Computed values

rev-vdW-DF2 gives Al(CH3)2Cl adsorbed on the mixed aluminum/rhodium-terminated (110) face of RhAl already covered with 3.0 PF3 species per square nanometer (surface cell area 1.01 nm²) a smallest bond length between Al of the adsorbate and Rh of the surface of 2.52 Å, a shortest adsorbate-surface Al-Al bond length of 2.91 Å, a smallest bond length between C of the adsorbate and Rh of the surface of 2.24 Å, a smallest bond length between Cl of the adsorbate and Al of the surface of 2.55 Å, a longest Al–C bond in the adsorbed species of 2.42 Å and a length of the Al–Cl bond in the adsorbed state of 2.27 Å.

rev-vdW-DF2 predicts that AlF* on Rh(100) has a smallest bond length between Al of the adsorbate and Rh of the surface of 2.55 Å and a length of the Al–F bond in the adsorbed state of 1.66 Å.